At the PBE0-D3(BJ)//ωB97X-D3(BJ) level, the gas-phase ion-pair formation e⁻ + MoCl4(OMe) → MoCl4⁻ + OCH3⁺ (rearranged) + e⁻ (remark: not checked against measurements) shows a thermochemical threshold energy at 0 K of 6.79 eV.

At the CCSD(T)//ωB97X-D3(BJ) level, the gas-phase dissociative electron attachment e⁻ + SbH2(NHMe) → SbH(NHMe)⁻ + H (remark: not checked against measurements) shows a thermochemical threshold energy at 0 K of 1.57 eV.